Compound  System  Functional  Remark  Formation enthalpy [eV]
ordered NiSe1.5S0.5  neutral Se on the Ni site (next to 2 S and 4 Se) in a sheet, supercell size: 36 atoms, reference: pure elements  rMS-RPBEl  doubtful: it includes the strain energy of another functional's geometry  1.92